- CuGaHg2Se4 in I-42m, neutral Cu_{Ga}, 32-atom simulation cell: hybrid DFT (HSE06) (remark: doubtful) total spin magnetic moment of the cell 0.000 μB
- AlFeO6Sr2 in P4/mmm, Si_{Al}, sublattice concentration 1/4: HSE12s (remark: doubtful) total spin magnetic moment of the cell 15 μB